At the r²SCAN level, DyCoCd (space group Cmcm) (remark: 4f moments left out) shows a largest atomic magnetic moment of 1.46 Bohr magnetons, a spontaneous magnetization of 0.00 T, a magnitude of the spin polarization at the Fermi level of 0.00 % and a min(E_non-FM) − E_FM of -43 meV per magnetic atom.
According to r²SCAN, the (10-11) surface of PbMo6S8 (space group R-3) (remark: on (10−11), C next to Mo, H to S) has a CH4 dissociated-state energy with the fragments next to each other (r2SCAN meta-GGA) of 1.18 eV.
At the RPA, on RPBE's structures level, Zn7Nb6(0001) (space group R-3m) shows a ΔE_ads of CO at the RPA level of -2.00 eV.
At the HSE level, Ga7CuSi8O28 (space group P1) shows a calculated bandgap of 1.98 eV.
According to r²SCAN, V2CN (space group R-3m) has a calculated bandgap of 0.00 eV.
At the r²SCAN level, Sn2Cu4Sr(100) (space group I4/mcm) (remark: on (100), C next to Cu and Sr, H to Cu) shows a CH4 dissociated-state energy with the fragments next to each other (r2SCAN meta-GGA) of 0.48 eV.
At the HSE level, Cs2SrBr4 (space group I4/mmm) shows a calculated E_g (direct) of 5.42 eV.
At the r2SCAN+rVV10 level, MnPb31Se32 (space group Pm-3m) shows a volumetric mass density of 8.15 g cm⁻³, an energy relative to the most stable decomposition products of 9 meV/atom, a cohesive energy per atom of 3.58 eV/atom and a density of states at the Fermi energy of 0.00 per eV per atom.
According to r2SCAN+rVV10, ordered Mg0.75Zn0.25Te (space group I-42m) has a volume of 32.2 A^3/atom.
At the DD-r2SCANH level, SOF2 (space group P21/c) shows a DD-r²SCANH E_g(min. direct) − E_g(fundamental) of 0.06 eV.
According to the study of doping limits (r2SCAN+rVV10, against HSE06's band edges), CuIn5S8 (space group F-43m) has an E_CBM − E_pin for n-type doping of -0.565 eV and an E_pin(p-type) − E_VBM of 0.52 eV.
At the the study of a defect (r2SCAN+rVV10, along one configuration coordinate) level, N_S in SnCdAg2Se2S2 (space group C2) shows a FWHM of the defect emission band at 300 K of 0.25 eV and a Huang-Rhys factor of the defect of 7.8.
According to r2SCAN with spin-orbit coupling, PtSiSb (space group Pbca) has a signed inversion gap at the r2SCAN level (positive if normal, negative if inverted) of 0.45 eV.
At the r²SCAN level, Ir5Mg2GeB2 (space group P4/mbm) shows a net magnetic moment μ of 0.00 μB/atom.
At the r2SCAN+U level, WInO4 (space group Cmmm) shows a surface V_O formation energy of 4.19 eV.
At the r2SCAN+rVV10 level, In5AgSe4S4 (space group P-42m) shows a calculated bandgap of 0.62 eV.
At the r²SCAN level, EuCa3O4 (space group P4/mmm) shows an elongation of the crystal's equilibrium form of 1, a flatness of the equilibrium crystal habit of 1.13, a surface area fraction of the dominant form on the equilibrium crystal shape of 64 %, a weighted surface energy γ̄ (Wulff shape) of 0.655 J/m2, an E_f of a 5 nm nanoparticle of -3.052 eV/atom and a sphericity (Wulff construction) of 0.80.
At the r2SCAN+rVV10 level, V_O^{0} in AgCrS2O8 (space group C2/m) (O-rich) shows a ΔE_f of 2.47 eV.
According to the study of a molecule's splitting in DFT (r2SCAN, on a path from the gas that only a learned potential relaxed), Co12Ce2P7(12-31) (space group P-6) (remark: on the CoP2 side of (12−31)) has a H2 dissociation barrier starting from the gas-phase molecule at the r2SCAN level of 0 eV.
At the r²SCAN level, Ni2NaO4 (space group P2/m) shows a largest atomic magnetic moment of 0.81 Bohr magnetons, a spontaneous magnetization of 0.00 T and a min(E_non-FM) − E_FM of -3 meV per magnetic atom.
At the HSE level, RuMnBa2O6 (space group R-3m) shows an E_form of -2.08 eV/atom.
In experiments on Sc2CdS4 (Fd-3m), the optical gap is 2.3 eV (spinel, optical absorption). According to r2SCAN+rVV10, Sc2CdS4 thiospinel has a calculated bandgap of 1.33 eV.
At the r2SCAN+rVV10 level, (H3O)4HfRuF12 (space group P-1) shows a volume of 9.7 A^3/atom.
According to r²SCAN, La8SnBi5 (space group I-4) has a volumetric mass density of 7.77 g cm⁻³, an energy relative to the most stable decomposition products of 17 meV/atom, a cohesive energy per atom of 4.39 eV/atom and a density of states at the Fermi energy of 0.61 per eV per atom.
At the r2SCAN+rVV10 level, BaZnBO3F (space group P-6) shows a shear modulus G of 32 GPa and a Young's modulus of 88 GPa.
Measurements on Fe2CaO4 (Pnma) find a formation enthalpy of -363.47 kcal/mol (single crystal, 298 K). According to r2SCAN+U, Fe2CaO4 (space group Cmcm) has an E_form of -2.17 eV/atom.
At the r²SCAN level, Fe5Sr5O14 (space group Pmmm) shows an E_form of -2.32 eV/atom.
At the r2SCAN+D4 level, YSb24As7S48 (space group Cm) shows an E_form of -0.33 eV/atom.
At the the study of doping limits (r2SCAN, against HSE06's band edges) level, spinel Al2ZnS4 shows an E_CBM − E_pin for n-type doping of 0.33 eV and an E_pin(p-type) − E_VBM of 1.09 eV.
At the GGA-PBEsol level, Au3Zr2 (space group P4/nmm) shows an E_form of -0.62 eV/atom.
According to RPA, on RPBE's structures, Hf2GeC MAX phase(0001) has a ΔE_ads of CO at the RPA level of -2.48 eV.
At the r2SCANh level, La24In7AlO48 (space group Cm) shows a net magnetic moment μ of 0.00 μB/atom.